compound  symmetry  method  average distance d_avg from Y to the 6 nearest atoms [Å]  average distance d_avg from In to the 6 nearest atoms [Å]
monoclinic Cu3InY2O6  C2/m  PBEsol  2.267  2.200